Calculated properties

* orthorhombic Y3AlSe2 (Immm): r2SCAN E_f -1.51 eV per atom
* tetragonal BaLa4 (I4/mmm): PET-OMat-S (machine-learned potential) E_f 0.07 eV per atom
* Cr4Ru8BeSn3 (Pm-3m): r2SCAN (remark: not the ground state) E_f -0.07 eV per atom
* monoclinic Sr4Al3In (Pm): r²SCAN+D4 E_f -0.26 eV per atom
* cubic TiTaFeCo (F-43m): r2SCAN E_f -0.23 eV per atom
* monoclinic V2CrS6 (C2/m), freestanding sheet, 1-layer: GAM (remark: doubtful: it includes the strain energy of another functional's geometry) E_f -0.34 eV per atom
* orthorhombic MgCd2Se2Te (Cmc21): MACE-MPA-0 (machine-learned potential) E_f -0.78 eV per atom
* tetragonal HfTi2C3 (I4/mmm): r²SCAN+SOC (remark: doubtful: it includes the strain energy of another functional's geometry) E_f -1.02 eV per atom
* tetragonal PdZrAs2 (P4/nmm): PBEsol E_f -0.80 eV per atom
* tetragonal K3OBr (P4/mbm): SCAN+rVV10 (remark: doubtful: it includes the strain energy of another functional's geometry) E_f -1.59 eV per atom
* rhombohedral cobalt monoselenide (R-3m), freestanding sheet, 1-layer: LDA (remark: doubtful: it includes the strain energy of another functional's geometry) E_f -0.23 eV per atom
* rhombohedral In3Ga2PSb4 (R3m): HSE06 (remark: doubtful: it includes the strain energy of another functional's geometry) E_f -0.17 eV per atom
* monoclinic Y4Ru4Ga (C2/m): optB88-vdW (remark: doubtful: it includes the strain energy of another functional's geometry) E_f -0.43 eV per atom
* monoclinic TaMoReSe6 (Cm), freestanding sheet, 1-layer: rVV10 E_f -0.47 eV per atom
* monoclinic Ga5AlP4Sb2 (Cm): SOGGA E_f -0.19 eV per atom
* monoclinic Zr3Ti2TaN6 (C2/m): PBEsol E_f -1.77 eV per atom
* hexagonal Y6GaSn2 (P-62m): PBEsol E_f -0.59 eV per atom
* tetragonal BaSc4Al5 (P4/mmm): PET-MAD-S 1.6 (machine-learned potential) E_f -0.38 eV per atom
* Ca3Ag3As2P (P-62m): revTPSS E_f -0.79 eV per atom
* VPtSSe3 (Cm): rVV10 E_f -0.50 eV per atom
* MoSeTe (Pnnm): r2SCAN (remark: doubtful: it includes the strain energy of another functional's geometry) E_f -0.50 eV per atom
* hexagonal Ti2Mn3Si (P63/mmc): r2SCAN E_f -0.32 eV per atom
* tetragonal LaRhAgGa2 (P4/nmm): r2SCAN E_f -0.65 eV per atom
* trigonal TaNbVN3 (P3m1): revTPSS (remark: doubtful: it includes the strain energy of another functional's geometry) E_f -1.18 eV per atom